We ran DFT (r2SCAN) on Y5InAl2 in I4/mcm and found that its theoretical VBM–CBM gap is 0.00 eV.
We ran DFT (r2SCAN) on AmP in Fm-3m and found that its interband contribution to ε_2 at 3 eV is 7.1 and its interband contribution to ε_2 at 5 eV is 7.7.
We ran r2SCAN+rVV10 on In3CsBr8 in P-3m1 and found that its conduction-band effective mass is 0.43 m0.
When CuSrRb2Cl5 in Cmc2_1 is calculated with r2SCAN+rVV10, the d_NN(Cu–Cl) is 2.27 Å, the d_NN(Sr–Cl) is 2.81 Å and the d_NN(Rb–Cl) is 3.19 Å.
When Cu3Fe4P6O24 in P-1 is calculated with r2SCAN+U, the bulk modulus B is 119 GPa.
When Mn2HfWO8 in Cmmm is calculated with r2SCAN+U, the m_h* (∥ b) is 0.64 m0, the hole mass along the a-axis is 4.5 m0 and the hole mass parallel to the c-axis is 4.7 m0.
We ran r2SCAN+rVV10 on SrLaCuTe2Se in Cmcm and found that its hole mass along the a-axis is 0.76 m0, its hole mass parallel to the c-axis is 0.99 m0 and its m_h* (∥ b) is 1.1 m0.
We ran r2SCAN+U on LiCuCo3O8 in C2/m and found that its cell volume per atom is 10.2 Å^3/atom.